La3ScO6 (space group R-3), neutral Sc vacancy (site 2 of 2), 40-atom cell; DD-RSH-CAM; calculated largest energy gap near the Fermi level: 4.613 eV; calculated occupied-unoccupied gap: 1.270 eV; net spin magnetic moment per cell: 3 μ_B; largest atomic spin magnetic moment: 0.518 μ_B
PtVSe3Te (space group Pm), two-dimensional crystal, 1-layer; r2SCAN (remark: doubtful); work function φ: 5.27 eV
Pt3Ti3Ge2Si(100) surface (space group Imm2), slab thickness = 4.2 Å; WC; VBM depth below vacuum: 3.99 eV
Sr5Bi2O2 (space group P4/mmm), F substituting for O, 1 in 8; r2SCAN+D3(BJ); substitution energy: -0.01 eV